Relaxed structures from a DFT study of NbN (Fm-3m); in biaxial tension in (100)

They can include metastable forms, forms that only their symmetry keeps from distorting, and reference structures, such as a clean host or a free molecule. Many lattices were held, and may come from another functional.

The crystal (NbN), relaxed in r2SCAN with its biaxial tensile strain held at 0.8% and its other strains free:
{"group": "I4/mmm", "cell": {"a": 3.144, "c": 4.397}, "sites": [["N", "2b", 0, 0, 0.5], ["Nb", "2a", 0, 0, 0]]}

The crystal (NbN), relaxed in r2SCAN with its biaxial tensile strain held at 2% and its other strains free:
{"group": "I4/mmm", "cell": {"a": 3.182, "c": 4.375}, "sites": [["N", "2b", 0, 0, 0.5], ["Nb", "2a", 0, 0, 0]]}

The crystal (NbN), relaxed in r2SCAN with its biaxial tensile strain held at 4% and its other strains free:
{"group": "I4/mmm", "cell": {"a": 3.244, "c": 4.339}, "sites": [["N", "2b", 0, 0, 0.5], ["Nb", "2a", 0, 0, 0]]}

The crystal (NbN), relaxed in r2SCAN with its biaxial tensile strain held at 6% and its other strains free:
{"group": "I4/mmm", "cell": {"a": 3.306, "c": 4.306}, "sites": [["N", "2b", 0, 0, 0.5], ["Nb", "2a", 0, 0, 0]]}

The crystal (NbN), relaxed in r2SCAN with its biaxial tensile strain held at 8% and its other strains free:
{"group": "I4/mmm", "cell": {"a": 3.369, "c": 4.272}, "sites": [["N", "2b", 0, 0, 0.5], ["Nb", "2a", 0, 0, 0]]}

The crystal (NbN), relaxed in r2SCAN with its biaxial tensile strain held at 10% and its other strains free:
{"group": "I4/mmm", "cell": {"a": 3.431, "c": 4.241}, "sites": [["N", "2b", 0, 0, 0.5], ["Nb", "2a", 0, 0, 0]]}

The crystal (NbN), relaxed in r2SCAN with its biaxial tensile strain held at 12% and its other strains free:
{"group": "I4/mmm", "cell": {"a": 3.493, "c": 4.206}, "sites": [["N", "2b", 0, 0, 0.5], ["Nb", "2a", 0, 0, 0]]}

The crystal (NbN), relaxed in r2SCAN with its biaxial tensile strain held at 16% and its other strains free:
{"group": "I4/mmm", "cell": {"a": 3.618, "c": 4.15}, "sites": [["N", "2b", 0, 0, 0.5], ["Nb", "2a", 0, 0, 0]]}

The crystal (NbN), relaxed in r2SCAN with its biaxial tensile strain held at 18% and its other strains free:
{"group": "I4/mmm", "cell": {"a": 3.681, "c": 4.125}, "sites": [["N", "2b", 0, 0, 0.5], ["Nb", "2a", 0, 0, 0]]}

The crystal (NbN), relaxed in r2SCAN with its biaxial tensile strain held at 14% and its other strains free:
{"group": "I4/mmm", "cell": {"a": 3.556, "c": 4.179}, "sites": [["N", "2b", 0, 0, 0.5], ["Nb", "2a", 0, 0, 0]]}

The crystal (NbN), relaxed in PBEsol with its biaxial tensile strain held at 0.8% and its other strains free:
{"group": "I4/mmm", "cell": {"a": 3.122, "c": 4.368}, "sites": [["N", "2b", 0, 0, 0.5], ["Nb", "2a", 0, 0, 0]]}

The crystal (NbN), relaxed in PBEsol with its biaxial tensile strain held at 2% and its other strains free:
{"group": "I4/mmm", "cell": {"a": 3.159, "c": 4.347}, "sites": [["N", "2b", 0, 0, 0.5], ["Nb", "2a", 0, 0, 0]]}

The crystal (NbN), relaxed in PBEsol with its biaxial tensile strain held at 4% and its other strains free:
{"group": "I4/mmm", "cell": {"a": 3.221, "c": 4.315}, "sites": [["N", "2b", 0, 0, 0.5], ["Nb", "2a", 0, 0, 0]]}

The crystal (NbN), relaxed in PBEsol with its biaxial tensile strain held at 6% and its other strains free:
{"group": "I4/mmm", "cell": {"a": 3.283, "c": 4.284}, "sites": [["N", "2b", 0, 0, 0.5], ["Nb", "2a", 0, 0, 0]]}

The crystal (NbN), relaxed in PBEsol with its biaxial tensile strain held at 8% and its other strains free:
{"group": "I4/mmm", "cell": {"a": 3.345, "c": 4.251}, "sites": [["N", "2b", 0, 0, 0.5], ["Nb", "2a", 0, 0, 0]]}

The crystal (NbN), relaxed in PBEsol with its biaxial tensile strain held at 10% and its other strains free:
{"group": "I4/mmm", "cell": {"a": 3.407, "c": 4.222}, "sites": [["N", "2b", 0, 0, 0.5], ["Nb", "2a", 0, 0, 0]]}

The crystal (NbN), relaxed in PBEsol with its biaxial tensile strain held at 12% and its other strains free:
{"group": "I4/mmm", "cell": {"a": 3.469, "c": 4.188}, "sites": [["N", "2b", 0, 0, 0.5], ["Nb", "2a", 0, 0, 0]]}

The crystal (NbN), relaxed in PBEsol with its biaxial tensile strain held at 16% and its other strains free:
{"group": "I4/mmm", "cell": {"a": 3.593, "c": 4.135}, "sites": [["N", "2b", 0, 0, 0.5], ["Nb", "2a", 0, 0, 0]]}

The crystal (NbN), relaxed in PBEsol with its biaxial tensile strain held at 18% and its other strains free:
{"group": "I4/mmm", "cell": {"a": 3.655, "c": 4.109}, "sites": [["N", "2b", 0, 0, 0.5], ["Nb", "2a", 0, 0, 0]]}

The crystal (NbN), relaxed in PBEsol with its biaxial tensile strain held at 14% and its other strains free:
{"group": "I4/mmm", "cell": {"a": 3.531, "c": 4.162}, "sites": [["N", "2b", 0, 0, 0.5], ["Nb", "2a", 0, 0, 0]]}

The crystal (NbN), relaxed in RPBE with its biaxial tensile strain held at 0.8% and its other strains free:
{"group": "I4/mmm", "cell": {"a": 3.166, "c": 4.428}, "sites": [["N", "2b", 0, 0, 0.5], ["Nb", "2a", 0, 0, 0]]}

The crystal (NbN), relaxed in RPBE with its biaxial tensile strain held at 2% and its other strains free:
{"group": "I4/mmm", "cell": {"a": 3.204, "c": 4.404}, "sites": [["N", "2b", 0, 0, 0.5], ["Nb", "2a", 0, 0, 0]]}

The crystal (NbN), relaxed in RPBE with its biaxial tensile strain held at 4% and its other strains free:
{"group": "I4/mmm", "cell": {"a": 3.267, "c": 4.368}, "sites": [["N", "2b", 0, 0, 0.5], ["Nb", "2a", 0, 0, 0]]}

The crystal (NbN), relaxed in RPBE with its biaxial tensile strain held at 6% and its other strains free:
{"group": "I4/mmm", "cell": {"a": 3.329, "c": 4.333}, "sites": [["N", "2b", 0, 0, 0.5], ["Nb", "2a", 0, 0, 0]]}

The crystal (NbN), relaxed in RPBE with its biaxial tensile strain held at 8% and its other strains free:
{"group": "I4/mmm", "cell": {"a": 3.392, "c": 4.298}, "sites": [["N", "2b", 0, 0, 0.5], ["Nb", "2a", 0, 0, 0]]}

The crystal (NbN), relaxed in RPBE with its biaxial tensile strain held at 10% and its other strains free:
{"group": "I4/mmm", "cell": {"a": 3.455, "c": 4.265}, "sites": [["N", "2b", 0, 0, 0.5], ["Nb", "2a", 0, 0, 0]]}

The crystal (NbN), relaxed in RPBE with its biaxial tensile strain held at 12% and its other strains free:
{"group": "I4/mmm", "cell": {"a": 3.518, "c": 4.231}, "sites": [["N", "2b", 0, 0, 0.5], ["Nb", "2a", 0, 0, 0]]}

The crystal (NbN), relaxed in RPBE with its biaxial tensile strain held at 16% and its other strains free:
{"group": "I4/mmm", "cell": {"a": 3.643, "c": 4.172}, "sites": [["N", "2b", 0, 0, 0.5], ["Nb", "2a", 0, 0, 0]]}

The crystal (NbN), relaxed in RPBE with its biaxial tensile strain held at 14% and its other strains free:
{"group": "I4/mmm", "cell": {"a": 3.581, "c": 4.202}, "sites": [["N", "2b", 0, 0, 0.5], ["Nb", "2a", 0, 0, 0]]}
